BiSbIn2O6 [R3] was studied in BEEF-vdW, where its longitudinal sound velocity vl (polycrystalline) equals 3.401 km/s, its speed of sound (shear waves, polycrystal) equals 1.880 km/s and its θD from the mean sound velocity equals 249.5 K.
rhombohedral In3LuC6N12 [R3, #146] was studied in hybrid DFT (HSE06), where its longitudinal sound velocity vl (polycrystalline) equals 5.610 km/s, its speed of sound (shear waves, polycrystal) equals 2.785 km/s and its θD from the mean sound velocity equals 381.8 K.
orthorhombic Pd4NbMo [Pmmm, #47] was studied in DFT (PBEsol), where its longitudinal sound velocity vl (polycrystalline) equals 5.700 km/s, its speed of sound (shear waves, polycrystal) equals 2.975 km/s and its θD from the mean sound velocity equals 402.9 K.
cubic Pd4InCa3 [Im-3m, #229] was studied in DFT (PBEsol), where its longitudinal sound velocity vl (polycrystalline) equals 3.872 km/s, its speed of sound (shear waves, polycrystal) equals 1.691 km/s and its θD from the mean sound velocity equals 211.5 K.
Within DFT (r2SCAN), monoclinic B3PAsSb [Cm, #8] is found to have a longitudinal sound velocity vl (polycrystalline) of 7.779 km/s, a speed of sound (shear waves, polycrystal) of 5.024 km/s and a θD from the mean sound velocity of 676.4 K.
Within PET-OMAD-S (machine-learned potential), Ti3Te [Pm-3n] is found to have a longitudinal sound velocity vl (polycrystalline) of 5.129 km/s, a speed of sound (shear waves, polycrystal) of 2.574 km/s and a θD from the mean sound velocity of 334.8 K.
rhombohedral GaSb [R-3m, #166] was studied in DFT (r2SCAN), where its longitudinal sound velocity vl (polycrystalline) equals 4.148 km/s, its speed of sound (shear waves, polycrystal) equals 2.421 km/s and its θD from the mean sound velocity equals 260.0 K. Experimentally, GaSb (F-43m) has a longitudinal speed of sound of 4.3 km/s, a transverse speed of sound of 2.52 km/s and a Debye temperature of 265 K (bulk value).
NaCdIrH6 [F-43m] was studied in MACE-MPA-0 (machine-learned potential), where its longitudinal sound velocity vl (polycrystalline) equals 3.975 km/s, its speed of sound (shear waves, polycrystal) equals 2.115 km/s and its θD from the mean sound velocity equals 331.7 K.
monoclinic CdZn3S2Se2 [Cm, #8] was studied in vdW-DF2, where its longitudinal sound velocity vl (polycrystalline) equals 4.190 km/s, its speed of sound (shear waves, polycrystal) equals 2.205 km/s and its θD from the mean sound velocity equals 250.4 K.
Within MACE-MPA-0 (machine-learned potential), cubic NiRuMo6 [Pm-3, #200] is found to have a longitudinal sound velocity vl (polycrystalline) of 6.099 km/s, a speed of sound (shear waves, polycrystal) of 2.898 km/s and a θD from the mean sound velocity of 395.3 K.
Within DFT (PBEsol), orthorhombic RhCoIr2Ba2B4 [C222, #21] (remark: doubtful: it relaxed to a cell whose proportions differ from the given one's by over 8%) is found to have a longitudinal sound velocity vl (polycrystalline) of 4.642 km/s, a speed of sound (shear waves, polycrystal) of 2.646 km/s and a θD from the mean sound velocity of 343.5 K.
Within SG4, monoclinic GaInMg2Li2O6 [C2, #5] is found to have a longitudinal sound velocity vl (polycrystalline) of 7.291 km/s, a speed of sound (shear waves, polycrystal) of 4.338 km/s and a θD from the mean sound velocity of 674.0 K.
RhAl3 [Pm-3n] was studied in SevenNet-0 (machine-learned potential), where its longitudinal sound velocity vl (polycrystalline) equals 6.043 km/s, its speed of sound (shear waves, polycrystal) equals 2.698 km/s and its θD from the mean sound velocity equals 368.3 K.
cubic GaPd7 [Fm-3m, #225] was studied in GFN1-xTB (tight binding), where its longitudinal sound velocity vl (polycrystalline) equals 3.902 km/s, its speed of sound (shear waves, polycrystal) equals 1.313 km/s and its θD from the mean sound velocity equals 178.8 K.
Within DFT (PBEsol), Hf2SnBiSb2 [Cm] is found to have a longitudinal sound velocity vl (polycrystalline) of 3.777 km/s, a speed of sound (shear waves, polycrystal) of 2.056 km/s and a θD from the mean sound velocity of 237.2 K.
monoclinic Cd2ZnMgTe2Se2 [Cm, #8] was studied in DFT (PBEsol), where its longitudinal sound velocity vl (polycrystalline) equals 3.617 km/s, its speed of sound (shear waves, polycrystal) equals 1.752 km/s and its θD from the mean sound velocity equals 190.5 K.
Within PET-OMAD-S (machine-learned potential), A15 PtMo3 [Pm-3n, #223] is found to have a longitudinal sound velocity vl (polycrystalline) of 5.503 km/s, a speed of sound (shear waves, polycrystal) of 2.725 km/s and a θD from the mean sound velocity of 367.6 K.
rhombohedral CuPd [R-3m, #166] was studied in DFT (r2SCAN), where its longitudinal sound velocity vl (polycrystalline) equals 4.960 km/s, its speed of sound (shear waves, polycrystal) equals 2.474 km/s and its θD from the mean sound velocity equals 347.8 K.
Within PET-OMat-S (machine-learned potential), orthorhombic In4GaAs3N2 [Imm2, #44] is found to have a longitudinal sound velocity vl (polycrystalline) of 4.364 km/s, a speed of sound (shear waves, polycrystal) of 2.331 km/s and a θD from the mean sound velocity of 276.3 K.
B2 PdCa was studied in PET-OMAD-S (machine-learned potential), where its longitudinal sound velocity vl (polycrystalline) equals 3.807 km/s, its speed of sound (shear waves, polycrystal) equals 1.790 km/s and its θD from the mean sound velocity equals 218.0 K.
Zr6NiInGa [P-6] was studied in DFT (PBEsol), where its longitudinal sound velocity vl (polycrystalline) equals 4.972 km/s, its speed of sound (shear waves, polycrystal) equals 2.617 km/s and its θD from the mean sound velocity equals 320.6 K.
Within DFT (PBEsol), HfV2Rh9 [P-3m1] is found to have a longitudinal sound velocity vl (polycrystalline) of 6.281 km/s, a speed of sound (shear waves, polycrystal) of 3.576 km/s and a θD from the mean sound velocity of 493.9 K.
Within DFT (PBEsol), orthorhombic Au2Ag4Y4CaSr [Imm2, #44] is found to have a longitudinal sound velocity vl (polycrystalline) of 3.634 km/s, a speed of sound (shear waves, polycrystal) of 1.904 km/s and a θD from the mean sound velocity of 220.7 K.
orthorhombic CdBe3Se2Te2 [Fmm2, #42] was studied in SG4, where its longitudinal sound velocity vl (polycrystalline) equals 4.462 km/s, its speed of sound (shear waves, polycrystal) equals 2.465 km/s and its θD from the mean sound velocity equals 292.7 K.